First-principles data

Calculations on Ga3CrY3Ge2 (space group No. 189) with r²SCAN yield an electric field gradient (EFG) Vzz at gallium nuclei of -9.27 ×10²¹ V/m², an electric field gradient asymmetry η at the gallium nucleus of 0.21, a Ga quadrupolar coupling constant CQ (absolute value) of 38.3 MHz, a highest nuclear quadrupole resonance frequency of gallium of 19.3 MHz, an electric field gradient (EFG) Vzz at germanium nuclei of -10.7 ×10²¹ V/m² and an electric field gradient asymmetry η at the germanium nucleus of 0.00. Calculations on AgSc3N (space group No. 74) with r²SCAN yield an electric field gradient (EFG) Vzz at silver nuclei of -4.91 ×10²¹ V/m², an electric field gradient asymmetry η at the silver nucleus of 0.04, an electric field gradient (EFG) Vzz at nitrogen nuclei of -0.17 ×10²¹ V/m², an electric field gradient asymmetry η at the nitrogen nucleus of 0.93, a N quadrupolar coupling constant CQ (absolute value) of 0.085 MHz and a highest nuclear quadrupole resonance frequency of nitrogen of 0.084 MHz.